polar orthorhombic (Pca21) ZrO2, (101) film at -3% biaxial strain, single domain, axis 1 the long one and 3 along the polarization as counted from fluorite by LDA (remark: not checked against measurements) -> elastic constant C11 455 GPa, elastic constant C22 365 GPa, elastic constant C33 361 GPa, elastic constant C23 133 GPa, elastic constant C13 153 GPa, elastic constant C12 212 GPa
atomic H adsorbed on Ni/Si-terminated NiSi(111) precovered with 1.3 (Cp) per nm², slab cell with a surface area of 1.54 nm² by rev-vdW-DF2 -> shortest H-Si distance (adsorbate H, surface Si) 1.51 Å
alpha-quartz silica, (C_Si + F_O) complex, charge -1, atom: C with 3 O at 1.41 to 1.46 Å and 1 Si at 2.15 Å, part of the defect by PBEsol ΔSCF on r2SCAN geometries (remark: such values missed their lab check) -> C 1s core-level binding energy shift relative to substitutional C on the Si site in charge state 0 -3.76 eV
the gas-phase dissociative ionization e⁻ + GaCl2(OH) → GaCl(OH) + Cl⁺ + 2 e⁻ by ωB97M-V//ωB97X-D3(BJ) (remark: not checked against measurements) -> thermochemical threshold E_th(0 K) 17.17 eV
gaseous SiH3Cl, name: chlorosilane by r2SCAN-D4//ωB97X-D3(BJ) (remark: not checked against measurements; the ion is at best metastable) -> vertical detachment energy (VDE) of the anion 1.93 eV
iodine adatom on a free-standing trigonal-prismatic (2H) MoS2 monolayer by rev-vdW-DF2 (remark: not checked against measurements) -> uncharged defect formation energy with solid iodine as the reservoir 0.86 eV
amorphous Si3N4 with surface densities of 4.3 NH2 and 4.3 NH per nm², reaction N-H* + MoO2Cl2 → N-MoO2Cl* + HCl at a full inhibitor layer of pivalic acid (bound by tBuCOOH + NH2* → C5H9O2* + NH3; 3.4 per nm²), A = 1.16 nm², P = 10 Pa by transition-state theory on optB88-vdW//r2SCAN+rVV10 (remark: not checked against measurements; from a constrained structure, not a true saddle; its edge-sharing tetrahedra may be unusually reactive; one patch of a glass that a learned potential made; the final products' energy is unknown; the slab has a lower form; with estimated vibrations) -> log10 of the site-normalised net rate (s⁻¹) at 250 °C, parallel reactions not considered -30.6, log10 of the site-normalised net rate (s⁻¹) at 400 °C, parallel reactions not considered -23.9, log10 of the site-normalised net rate (s⁻¹) at 550 °C, parallel reactions not considered -19.5
In-doped rocksalt GaN with 4.17% of the cation sites substituted, zero pressure, one Ga46In2N48 SQS by r2SCAN+rVV10 -> ECN(Ga) 6.0, average bond length of Ga 2.110 Å, ECN(In) 6.0, average bond length of In 2.211 Å, ECN(N) 6.0, average bond length of N 2.113 Å